According to GGA-PBEsol, Sn4Ag3Au2Ni3 in P2/m, #10 (remark: doubtful: it includes the strain energy of another functional's geometry) has an energy of formation of -0.06 eV per atom.
At the GGA-PBE level, InAlCdTe4 in I-4, #82 shows an energy of formation of -0.43 eV per atom.
At the TPSS level, Sn2GeSeTe2 in P-3m1 (remark: doubtful: it includes the strain energy of another functional's geometry) shows an energy of formation of -0.30 eV per atom.
According to optB88-vdW, Bi2FeCr in P-3m1, #164 (remark: doubtful: it includes the strain energy of another functional's geometry) has an energy of formation of 0.43 eV per atom.
At the GGA-PBEsol level, ZrMoN2 in P3m1 shows an energy of formation of -1.03 eV per atom.
At the DFT-LDA level, Mn2SeSO8 in Amm2, #38 (remark: doubtful: it includes the strain energy of another functional's geometry) shows an energy of formation of -1.36 eV per atom.
According to GGA-PBEsol, NiNaTlF4 in I4mm, #107 has an energy of formation of -1.90 eV per atom.
According to GGA-PBE, TiAgTl2F6 in Fm-3m, #225 (remark: doubtful: the cells may be in different spin or electronic states, so their differences needn't come from the stated change) has an energy of formation of -2.27 eV per atom.
According to MACE-MPA-0 (machine-learned potential), Sn2SrCaO6 in P4/mmm, #123 has an energy of formation of -2.29 eV per atom.
At the GGA-PBE level, NiRuHfSi2 in I-4m2, #119 shows an energy of formation of -0.72 eV per atom.
At the r²SCAN+rVV10 level, LaScSb2O6 in R3m (remark: doubtful: it includes the strain energy of another functional's geometry) shows an energy of formation of -2.58 eV per atom.
According to GGA-PBEsol, PbSiGe2 in P-4m2, #115 has an energy of formation of 0.22 eV per atom.